First-principles data

## Y6Co2Ga (space group Immm), (011) surface, ending in Ga over Y
r2SCAN results
work function: 3.33 eV

## CaO2 (space group C2/c), N on O's site, in equilibrium with the phases into which the crystal would decompose
r2SCAN with HSE06 band edges results
formation energy with Fermi level in mid gap: 3.58 eV

## Ba₂InIrO₆ (space group Fm3̄m), (111) face, terminated by BaO₃ over Ir
r2SCAN results
work function: 4.22 eV

## B2 RhAl (space group Pm-3m), dilute Te solute
r2SCAN results
remark: it replaces Al
heat of solution at saturation: 3.39 eV
change of volume: 10.7 Å³ per solute atom

## löllingite (FeAs₂), tellurium substitutional on arsenic, Δμ at the growth limit of lowest defect ΔHf
r2SCAN with HSE06 band edges results
formation energy with Fermi level in mid gap: 0.52 eV

## Al₂Si₂O₅(OH)₄ (space group Cc), (010) face, terminated by SiO (out of AlSiO₂H) over O, O, H, AlOH (out of AlSiO₂H) and SiO₂, from the bulk band edges
r2SCAN+rVV10 results
ionization energy: 8.22 eV

## RbNiBr₃ (space group P6₃/mmc), (112̄0) face, terminated by half a layer of RbNiBr over Br, from the bulk band edges
r2SCAN+U+rVV10 results
ionization energy: 6.03 eV

## BaS₆ (space group Pbca)
r2SCAN+rVV10 results
calculated least direct gap: 1.33 eV

## Al₇C₃N₃ (space group P6₃mc), neutral vacant aluminum site, 2b position, (x, y, z) = (1/3, 2/3, 0.36), Al-rich chemical potential
r2SCAN results
formation energy: 0.53 eV

## Fe₂Si (space group P6̄2m), (112̄1) face, terminated by 2 Si over 2 Fe
r2SCAN results
work function: 4.75 eV

## Ca₂Co₆P₅ (space group I4/mmm), (103) face, terminated by half a layer of Co over half a layer of P, P, half a layer of Co and P
r2SCAN results
outer atoms move out from slab middle (Co): -0.26 Å

## ZnAl2O4 spinel (space group Fd-3m), interstitial O
r2SCAN with HSE06 band edges results
transition level above valence band (+1/0): 1.05 eV
transition level below conduction band (+1/0): 4.94 eV
transition level above valence band (-1/-2): 4.52 eV
transition level below conduction band (-1/-2): 1.47 eV